First-principles data

We ran HSE on an O vacancy near the interface of Al2O3 on Ga-terminated GaAs(001) (4.7 Å into the amorphous Al2O3 from interface 2, the lower cation-terminated (001) face of GaAs against Al2O3, at a site bonded to 4 Al, Fermi level at the VBM of GaAs, against O2 molecules) (remark: one site in one model; includes a wider rearrangement of the stack; not converged with the cell's size; a lower structure may be missing; not checked against measurements) and found that its formation energy for a defect charge of +2 is 4.13 eV.

We ran r²SCAN on (111) cleavage through a layer of substitutional Ag on Cu sites in copper (Cu) (Fm-3m, cubic) (9.04 Ag atoms/nm² (1 per 2 primitive surface cells), charge-neutral supercell, cleaved between atomic layers 2.06 Å apart, Ag on the relaxed cleavage surface) and found that its workfunction (of the face with Ag) is 4.76 eV.

We ran harmonic transition-state theory on optB88-vdW//rev-vdW-DF2 on the reaction Ti(CH3)2Cp2* → Ti(CH3)Cp2* + CH3* on Si-terminated C54-TiSi2(111) precovered with 8.8 Cl per nm² (lateral cell area: 1.82 nm²) (remark: the same calculation in rev-vdW-DF2 missed its lab check on clean surfaces' barriers; the surface itself rearranges; the layer rearranges into a lower form than its reference; the barrier may be far too high, as the path may not begin at the reactant's lowest pose; counts from the reactant's rearranged layer; the top may be too high, as its layer is in a higher form than the reactant's; may include a further rebuilding of the surface; no saddle, and the path may rise further; may be too fast, as any rise to the separated fragments isn't counted) and found that its log10 k_fwd (s⁻¹) at 200 °C is 4.3, its log10 k_fwd (s⁻¹) at 300 °C is 5.8 and its log10 k_fwd (s⁻¹) at 400 °C is 6.9.

We ran rev-vdW-DF2 on loss of the acetylacetonate ligand from Al(acac)(CH₃)* giving Al(CH₃)* + acac* on Pt(111) (acac: acetylacetonate) (remark: this method puts whole depositions too far uphill) and found that its reaction energy with each species adsorbed separately is 1.23 eV.

We ran GGA-PBEsol on the band of the Si-H stretch of SiH bonded to three Si (one mode per cell) at the reacting site before the step Si-H* + SiPh(OMe)3 → Si-SiPh(OMe)2* + MeOH on Si(100)-(2×1):H with one H bonded to each Si of every dimer (A_cell = 1.2 nm²) and found that its average length of the stretching bonds is 1.506 Å.

When the band of the C-O stretch of O bonded to C and three Mo (one mode per cell) at the reacting site after the step W(CO)6 → W(CO)5* + CO* on clean Mo(110) (A_cell = 1.1 nm²) is calculated with GGA-PBEsol (remark: the product may have lower forms), the average length of the stretching bonds is 1.355 Å.

When C6H6 adsorbed on Rh(100) is calculated with RPBE//rev-vdW-DF2 (remark: the same calculation in rev-vdW-DF2 missed its lab check), the adsorbate binding energy (negative = attractive) is -1.21 eV and the formation energy referenced to gas-phase CH₄ and H₂ is 5.79 eV.

When the reaction P-O + H2S → P-SH + H-O of one molecule with one P-O bond in BPSG oxide with atomic ratios B/Si = 3/14 and P/Si = 2/14 (simulation cell Si₂₈B₆P₄O₇₅) (post-reaction structure for one representative 1.56 Å bond, target P linked to 4 O, leaving-group O linked to 1 P and 1 Si at 134° to that bond) is calculated with r²SCAN+rVV10 (remark: the glass is a bond-switching model), the P(attacked)–O(leaving) distance is 2.88 Å, the distance of the molecule's sulfur atom from the attacked phosphorus atom is 2.06 Å, the distance of the transferred hydrogen atom from the molecule's sulfur atom is 2.98 Å and the r(leaving O···transferred H) is 0.97 Å.

When vanadium (V, which isn't a vacancy) on Al's site in Al2SbAs (P-4m2) (an ordered alloy, with the pure elements as reservoirs) is calculated with HSE (remark: a hybrid suits this metal reservoir poorly; not checked against measurements), the defect formation energy with EF halfway between the VBM and CBM is 0.61 eV, the most stable charge state with the Fermi level at midgap is 0.00 e, the charge-state 0 formation energy (EF at the VB maximum) is 0.61 eV and the charge-state -1 formation energy (EF at the VB maximum) is 1.59 eV.

We ran ωB97M-V/SMD//B3LYP-D4 with no outer waters on the aqueous equilibrium [Sn(C2O4)(OH)2(H2O)2] + C2H2O4 ⇌ [Sn(C2O4)2(H2O)2] + 2 H2O (ligand, in any protonation state: oxalate) (remark: not checked against measurements, and ωB97M-V/SMD's mean absolute error on binding constants is 9.3 log units) and found that its log_10 K (25 °C) is 2.0 and its standard free energy of reaction (ΔG°_r, 25 °C) is -11.3 kJ mol⁻¹.

When an In atom (bonded to 6 O; 3.74 Å from the defect) at an O vacancy holding two H (charge +2; as one H on metal and a hydroxyl; the missing O was bonded to 2 Ga and 2 Zn; nearest metals Zn at 1.5 Å, Ga at 1.9 Å, Zn at 2.2 Å, Ga at 2.3 Å and Ga at 3.3 Å) in a-In–Ga–Zn–O with cation ratio In:Ga:Zn = 1:3:2 is calculated with r²SCAN (remark: such values missed their lab check, which had only other elements; a learned potential made the glass; the sign means little, as η is near 1), the ¹¹⁵In quadrupolar coupling constant C_Q is -235 MHz and the EFG asymmetry parameter η is 0.96.

When Zn-Se bond breaking by OH⁻(aq) in ZnSe modeled as a Zn(OH)(H₂O)₂-SeH cluster (3 extra explicit H2O, [etchant] = 1 M, hydrolysis pathway) is calculated with ωB97M-V/SMD//B3LYP-D4 (remark: this method missed its lab check; includes the metal's uptake of water; the metal may hold too few waters), the reactant complex (RC) electronic energy relative to infinitely separated reactants is -114.1 kJ mol⁻¹, the electronic energy of the transition state relative to the separated reactants (Zn-O forms and Zn-Se breaks) is -68.9 kJ/mol and the relative electronic energy of the product complex (separated reactants set to zero) is -81.4 kJ mol⁻¹.

We ran ωB97X-D3(BJ) on the transition state for the gas-phase protolysis reaction SiHI₂OCH₃ + CH₃OH → SiI₂(OCH₃)₂ + H₂ (singlet reaction channel) and found that its length of the forming H–H bond is 1.10 Å and its H-H Mayer bond order (forming bond) is 0.38.

When an interstitial O atom next to substitutional Ga in diamond-cubic germanium (Fd-3m, cubic) (at the measured lattice, charge -1, atom: Ga with 4 Ge at 2.41 to 2.43 Å, part of the defect) is calculated with r²SCAN ΔSCF (remark: such values missed their lab check, which had only other elements; one k-point can split like atoms by about 0.3 eV), the Ga 2p core-level binding energy shift relative to substitutional Ga on the Ge site in charge state -1 is 0.03 eV, the initial-state contribution to the Ga 2p core-level shift relative to substitutional Ga on the Ge site in charge state -1 is 0.04 eV and the final-state contribution to the Ga 2p core-level shift relative to Ga on the Ge site in charge state -1 is -0.01 eV.

When polar orthorhombic (Pca21) Hf₀.₅Zr₀.₅O₂ (Hf₁₆Zr₁₆O₆₄ SQS supercell, one configuration, matched to the polar phase's (101) plane at -1% biaxial strain, own lowest-energy orientation) is calculated with r²SCAN+rVV10, the ECN(Hf) is 6.8, the average bond distance of Hf to its bonded neighbors is 2.126 Å, the ECN(Zr) is 6.8, the average bond distance of Zr to its bonded neighbors is 2.139 Å, the ECN(O) is 3.4 and the average bond distance of O to its bonded neighbors is 2.131 Å.

We ran r²SCAN on an interstitial P atom in niobium disilicide (NbSi₂) (P6₂22, hexagonal) (most stable position, P coordination: 4 Si + 4 Nb) and found that its d_min(P-Si) is 2.24 Å, its d_min(P-Nb) is 2.66 Å and its P offset from the nearest ideal Si position is 1.71 Å.

When the etch step (*O)2SiF2 + HF(g) + H2O(g) → (*O)SiF3 + *OH + H2O(g) (HF breaking the Si-O back bond, with H2O as the proton's relay; once the site has reacted with 1 HF) on low quartz SiO₂(10-10) with 7.6 vicinal silanols per square nanometre (1.31 nm² slab model) is calculated with HSE06-D3(BJ)//r²SCAN+rVV10 with a CCSD(T) cluster correction (remark: not checked against measurements), the energy of co-adsorption of both molecules prior to reaction (exothermic negative) is -1.14 eV, the relative energy of the separated products (separated reactants = 0) is -0.23 eV and the ΔE_rxn from isolated reactants to adsorbed products (before desorption) is -0.20 eV.

We ran optB88-vdW on rev-vdW-DF2 geometries on an ordered monolayer of the silanetriol C12H28O3Si (O-H* + R-Si(OH)3 → O-Si(OH)2R* + H2O, R = dodecyl) on β-Si3N4(0001) with 6.0 OH and 6.0 NH per nm² (remark: not checked against measurements; the silanes aren't cross-linked; the uncoated surface has a lower, rebuilt form; a small difference, which magnifies errors) and found that its ΔE per added molecule (2.00 → 4.00 molecules/nm², ΔE < 0 favorable) is -1.5 eV.

When Cp2Ru on a clean Ni(111) surface (coverage 1.20 × 10¹⁴ cm⁻², molecular state) is calculated with r²SCAN+rVV10 (remark: partly dissociated, with a bond stretched by over 18%; at best metastable, as a reacted form is lower in r2SCAN+rVV10), the E_def,surf is 0.23 eV, the adsorbate preparation energy is 6.10 eV, the E_int between the deformed adsorbate and surface is -7.55 eV and the nonlocal vdW term of the adsorption energy is -1.07 eV.

When a missing Ga atom next to Ga-site Si in wurtzite gallium(III) nitride (charge -2, C1 symmetry, local vibrational mode: the 3rd highest of 6 found about its light atoms, mainly a stretch of N-Si) is calculated with r²SCAN (remark: the defect has a further local mode, which wasn't calculated; may lie within the host's longitudinal optical band), the harmonic frequency ω is 752 cm-1.

When the elementary step SiHCl₃* → SiHCl₂* + Cl* on the Si termination of TaSi₂(10-12) at 17.7 nm⁻² Ta precoverage (lateral cell area: 1.53 nm²) is calculated with rev-vdW-DF2 (remark: this method missed its lab check on clean surfaces' barriers; the layer has a lower arrangement that the search missed; the saddle is mainly another motion than the bond's breaking; the clean surface's value is doubtful; further bonds break past the saddle; it binds differently on the clean surface), the transition-state energy relative to that on the clean surface, both referenced to the gas phase is -0.95 eV.

When the gas-phase protolysis Pt(MeCp)(CH3)2I + HI → Pt(MeCp)(CH3)I2 + CH4 is calculated with transition-state theory with Eckart tunneling on PBE0-D3(BJ)//ωB97X-D3(BJ) (remark: the same calculation in ωB97M-V missed its lab check on rates), the decadic logarithm of the reaction rate constant in cm³ per molecule per second at 100 °C in the high-pressure limit is -27.1, the decadic logarithm of the reaction rate constant in cm³ per molecule per second at 200 °C in the high-pressure limit is -24.3, the decadic logarithm of the reaction rate constant in cm³ per molecule per second at 300 °C in the high-pressure limit is -22.5 and the decadic logarithm of the reaction rate constant in cm³ per molecule per second at 400 °C in the high-pressure limit is -21.2.

When Al-site Sr in YAG (yttrium aluminum garnet) (at the 16a Wyckoff position with 6 O nearest neighbours, average distance 1.92 Å) is calculated with r²SCAN, the shortest Sr–O separation, defect charge +1 is 2.31 Å, the off-centre displacement of the Sr atom at charge +1 is 0.29 Å, the shortest Sr–O separation, defect charge 0 is 2.30 Å, the off-centre displacement of the Sr atom at charge 0 is 0.15 Å, the shortest Sr–O separation, defect charge -1 is 2.31 Å and the off-centre displacement of the Sr atom at charge -1 is 0.00 Å.

We ran r²SCAN+rVV10 on a shorted capacitor of wurtzite Al0.67Sc0.33N (0001) between Mo(110) electrodes (8 cation planes thick, ordered alloy with zigzag chains of the rarer cation, bcc Mo strained to fit the film, abrupt single-domain model, with Al in place of all the outermost cations at its top interface, polarized toward the top interface) (remark: not checked against measurements) and found that its fraction of the bulk out-of-plane polarization retained at the center of the film is 101 %.